compound  space group  system  experiment  theory  remark  result
atomic F adsorbed on bare anatase TiO2(001)  -  coverage of 0.78 nm⁻²  -  r2SCAN+rVV10  the real surface's reconstruction is left out; a bond of the surface opens  Bader charge on the adsorbate (net, positive for electron loss) -0.63 e; shift in the local vacuum level above the surface upon adsorption 0.54 eV; absolute net spin population of the adsorbate from Hirshfeld analysis 0.02 μB
amorphous-phase InGaZnO4  -  O atom (bonded to 2 Ga and 1 Zn; 3.85 Å from the defect) at interstitial H (charge +1; as a hydroxyl; nearest metals Ga at 2.5 Å, Ga at 2.6 Å, In at 2.6 Å, Ga at 2.9 Å and Zn at 3.1 Å)  -  r2SCAN  such values missed their lab check; a learned potential made the glass  ¹⁷O quadrupole coupling C_Q (eQV_zz/h) 5.46 MHz; electric field gradient asymmetry parameter 0.25
gas-phase reaction H2SO4⁻ (weakly bound complex) → HOSO3 + H⁻  -  parent molecule: sulfuric acid  -  ωB97M-V//ωB97X-D3(BJ)  not checked against measurements  0 K dissociation energy 5.69 eV
amorphous HfO2 with a surface OH density of 6.7 nm⁻²  -  surface O atom (bonded to H, and to C of the adsorbate; donating an H bond to O; 0.2 Å below the adsorbate-free surface's top heavy atom) beside reacted HCHO (turned into CH3O2 (with OH from the slab, on Hf)), surface coverage 0.84 nm⁻²  -  r2SCAN on r2SCAN+rVV10 geometries  one small patch, and a learned potential made the glass; other products may be lower  initial-state Bader charge of O (no core hole) -1.23 e; net Bader charge of the core-ionized oxygen atom, core-hole charge included -0.79 e
clean (110) facet of W  -  reaction HfCp(NMe2)3 → C11H22HfN3* + H* (by C-H scission; HfCp(NMe2)3 = (cyclopentadienyl)tris(dimethylamido)hafnium) at a full inhibitor layer of hexafluoroacetylacetone (enol) (bound by Hhfac → C5HO2F6* + ½ H2; 2.0 per nm²), 1.48 nm² supercell  -  r2SCAN+rVV10  not checked against measurements; a product has no bond to the surface, and might desorb  reaction energy from the separated reactants to the adsorbed products -1.54 eV
amorphous oxide with a metal composition of In:Ga:Zn = 2:1:1  -  O atom (bonded to 2 In, 1 Ga and 1 Zn; 2.41 Å from the defect) at an O vacancy (charge +2; the missing O was bonded to 1 In, 1 Ga and 1 Zn; nearest metals Ga at 2.1 Å, Zn at 2.1 Å, In at 2.3 Å, In at 3.7 Å and In at 3.8 Å)  -  r2SCAN  such values missed their lab check; a learned potential made the glass  ¹⁷O quadrupole coupling C_Q (eQV_zz/h) -3.45 MHz; electric field gradient asymmetry parameter 0.12
gas-phase dissociation InF3(CO)⁺ (rearranged) → InF3 + CO⁺  -  -  -  ωB97M-V//ωB97X-D3(BJ)  not checked against measurements  0 K dissociation energy 2.99 eV
VSi2  P6222  Si self-interstitial (Si_{i})  -  r2SCAN + transition-state theory with r2SCAN vibrations  this method missed its lab check on diffusion in compounds  log10 Dd ∥ c (defect diffusivity in cm²/s, T = 300 °C) -8.9
aqueous cleavage of the Si-O bond of Si(CH3)(OH)2-OSiH3 (a cluster model of a low-k organosilicate) by HF with acetic acid  -  microsolvated by 3 additional H2O, c(preassociated etchant) = 1 mol/L, associative path  -  ωB97M-V/SMD//B3LYP-D4  this method missed its lab check  product complex (PC) electronic energy relative to infinitely separated reactants -57.4 kJ mol⁻¹
aqueous-phase reaction between HF and Si(OH)(OSiH3)(NHSiH3)2 forming SiH3(OH) and SiF(OH)(NHSiH3)2  -  1 M undissociated species in pure water, implicit solvent only  -  DLPNO-CCSD(T)/CBS//B3LYP-D4 plus ωB97M-V/SMD solvation  checked against only a few measurements; the continuum hydrates HF too weakly  free energy of reaction ΔGr (T = 25 °C) -28.8 kJ mol⁻¹
bilayer of PtSSe (S-Pt-Se from the bottom) on H-MoTe2 in AbA BaC stacking  -  stacking notation starts at the bottom, capitals mark anions, common in-plane lattice imposed on the layers  -  optB86b-vdW  not checked against measurements  potential step ΔV (upper minus lower vacuum) 343.9 mV; interlayer shear mode (SM) frequency for rigid layers 15.7 cm⁻¹; layer-breathing mode (LBM) frequency for rigid layers 28.0 cm⁻¹
InSb  -  interstitial Si atom (Si_{i}), chemical potentials referenced to the elemental phases  -  r2SCAN+rVV10 with HSE06 band edges  an unsure finite-size correction; a lower state may be missing; not checked against measurements  formation energy with the Fermi level at midgap 2.27 eV; favoured charge state with the Fermi energy at the middle of the band gap 2 e
AlN  -  Ca dopant on an Al site (Ca_{Al})  -  r2SCAN  -  number of unpaired electrons in the 0 charge state 1; number of unpaired electrons in the -1 charge state 0.0
gas-phase reaction Hf(CH3)2Cp2 + cyclo[OSiH2OSiH2OSiH2] → Hf(OSiH2OSiH2OSiH2(cyclo[CHCHCHCHCH]))(CH3)2Cp  -  second reactant: a molecular model of a siloxane ring of three Si; surface modeled: silica  -  PBE0-D3(BJ)//ωB97X-D3(BJ)  not checked against measurements; another of the model's groups binds in the highest saddle, which may lie too low  enthalpy of activation at 298 K (singlet pathway, from separated reactants) 148.5 kJ mol⁻¹
otherwise H-terminated Si(111)  -  band of the rock of GeH3 bonded to Si (mixed with the motion of the slab's own bonds; 2 modes per cell) at the reacting site after the step GeH4(g) → GeH3* + H* (at two neighbouring top atoms (bare Si and bare Si)), cell area 1.2 nm²  -  r2SCAN+rVV10  the product may have lower forms; less sure, as it couples to atoms that were held  intensity-weighted average harmonic wavenumber 472 cm⁻¹; vibrational wavenumber in the harmonic approximation with hydrogen exchanged for deuterium 399 cm⁻¹
Pt2Si  I4/mmm  (001) surface, outer planes as cut: Pt2/Si/Pt2/Si at depths of 0.0/1.5/3.0/4.5 Å, axes: 4.0 × 4.0 × 6.0 Å  Pt2Si (I4/mmm): work function = 5.6 eV  RPBE//rev-vdW-DF2  not checked against measurements  E_vac − EF 5.34 eV
clean Au(111) single-crystal surface  -  ordered monolayer of the alkyne C20H38 (R-C≡CH → RCC* + ½ H2, R = octadecyl), 2-molecule cell, 5.49 molecules/nm²  -  r2SCAN+rVV10 on rev-vdW-DF2 geometries  not checked against measurements; without the herringbone reconstruction  SAM formation energy per molecule vs the unfunctionalized surface and gas-phase precursor (negative if exothermic) -1.35 eV; work function of the bare surface 5.28 eV
N(CH3)2 adsorbed on the Si-terminated C54-TiSi2(111) surface precovered with 8.8 Si atoms/nm²  -  surface cell area 1.36 nm²  -  rev-vdW-DF2  -  shortest N-Si distance (adsorbate N, surface Si) 1.72 Å; d_max(C-H) within the adsorbate 1.11 Å; carbon–nitrogen bond length in the adsorbate 1.46 Å
amorphous In-Ga-O with In:Ga = 1:5  -  O atom (bonded to 1 In and 2 Ga at 1.86 to 2.10 Å), quenched sample no. 1, free of defects  -  LAK on r2SCAN geometries  such values missed their lab check; a learned potential made the glass  ¹⁷O quadrupole coupling C_Q (eQV_zz/h) 6.18 MHz
YZnSn2  P4/nmm  r2SCAN-relaxed structure  -  LAK + Boltzmann transport with a constant mean free path  the same calculation in r2SCAN missed its lab check  Hall carrier density at 295 K from the absolute value of the average Hall coefficient 2.06 ×10²² cm⁻³; Hall mobility per nanometre of carrier mean free path (T = 295 K) 1.96 cm²/Vs
RuAl(001)/KNbO3(001)/RuAl(001) capacitor (P4mm film, Ru-terminated electrodes) under short-circuit boundary conditions  -  17 cation planes with NbO2 outermost, RuAl (structure type CsCl) strained to the film's in-plane cell, sharp-interface monodomain model  -  r2SCAN+rVV10  not checked against measurements; the electrode is strained by up to 5.8%; carriers spilled into the film in r2SCAN+rVV10, so barriers and fields reflect a pinned band edge, not the interface  out-of-plane polarization ratio P_mid-film/P_bulk 72 %
beta-ZrSi  Cmcm  r2SCAN structure, axes c < a < b  -  LAK  -  ballistic-limit conductance per cross-sectional area, current crossing the (001) plane 0.345 ×10¹⁵ S/m²; ballistic-limit conductance per cross-sectional area, current crossing the (100) plane 0.305 ×10¹⁵ S/m²; ballistic-limit conductance per cross-sectional area, current crossing the (010) plane 0.296 ×10¹⁵ S/m²; ballistic-limit conductance per cross-sectional area, current crossing the (110) plane 0.310 ×10¹⁵ S/m²; ballistic-limit conductance per cross-sectional area, current crossing the (101) plane 0.305 ×10¹⁵ S/m²; ballistic-limit conductance per cross-sectional area, current crossing the (011) plane 0.348 ×10¹⁵ S/m²
GaN with dual cation substitution by Ca (4.17%) and Si (4.17%) in the layered-hexagonal (h-BN-type) phase, layers held planar  -  fully relaxed, single Ga44Ca2Si2N48 SQS  -  r2SCAN+rVV10  -  crystal volume per cation-sublattice site 22.29 Å³; c/a 1.402
reaction Pt(C2H4)(CO)2(g) + e⁻ → Pt(CO)2⁻(g) + C2H4⁺(g) + e⁻  -  -  -  PBE0-D3(BJ)//ωB97X-D3(BJ)  not checked against measurements  thermochemical threshold Eth(0 K) 10.37 eV